[r2SCAN+rVV10] otherwise H-covered 4H-SiC(11-20), reaction C2H4(g) → C2H4* (addition to dangling bonds; one C atom bonds to each site) at two top atoms that surface each other across a trough (bare Si and bare C), 1.07 nm² cell: C–Si distance for the bond formed in the reaction, in the product = 1.90 Å, C-C bond length of the newly formed bond in the product = 1.58 Å